- Y2MgAu3Ga4 (P-4m2, tetragonal): r2SCAN meta-GGA average partial charge on yttrium by Bader partitioning 1.76 e, average partial charge on magnesium by Bader partitioning 1.55 e, average partial charge on gold by Bader partitioning -1.51 e, average partial charge on gallium by Bader partitioning -0.14 e
- Gd2(C3H2O6)3·6H2O (R32, rhombohedral): r²SCAN+rVV10 Gd-site Vzz -4.19 ×10²¹ V/m², EFG asymmetry parameter η at the Gd site 0.00, Gd quadrupolar coupling constant CQ (absolute value) 129 MHz, highest Gd NQR frequency 64.4 MHz
- TiRhIrGa (F-43m, cubic): r2SCAN meta-GGA titanium 3d occupation number per atom 2.7, Ti 3d-band center vs. EF (occupied states) -3.39 eV, rhodium 4d occupation number per atom 8.3, Rh 4d-band center vs. EF (occupied states) -3.55 eV, iridium 5d occupation number per atom 8.0, Ir 5d-band center vs. EF (occupied states) -3.82 eV
- NiPdCu6 (P4/mmm, tetragonal): r2SCAN meta-GGA Im ε_inter at ħω = 3 eV 9.2, Im ε_inter at ħω = 5 eV 6.0
- PbBiF5 (P1, triclinic): r²SCAN shifted to the HSE06 gap with spin–orbit coupling zero-frequency electronic refractive index 1.87, high-frequency dielectric constant 3.48, refractive index n (λ = 589 nm) 1.90, long-wavelength Δn 0.035, birefringence at 589 nm 0.040, Abbe number (νd) 32
- Nb3AtBr7 (P3m1): r²SCAN+rVV10 (remark: Two compounds that might be among its lowest competing phases, Nb6At11 (structure by analogy, space group Pccn, with 68 atoms in its primitive cell) and Nb12At21Br (structure by analogy, space group Pcc2, with 68 atoms in its primitive cell), went uncalculated, so the energy above the hull may be too low) distance to the convex hull 14 meV per atom
- RbCaUI6 (P-31c): r²SCAN+U net spin moment 0.33 μ_B/atom
- Ca6Pd3Ag (P21/m, monoclinic): r2SCAN meta-GGA palladium 4d occupation number per atom 9.7, Pd 4d-band center vs. EF (occupied states) -2.88 eV, silver 4d occupation number per atom 9.9, Ag 4d-band center vs. EF (occupied states) -5.21 eV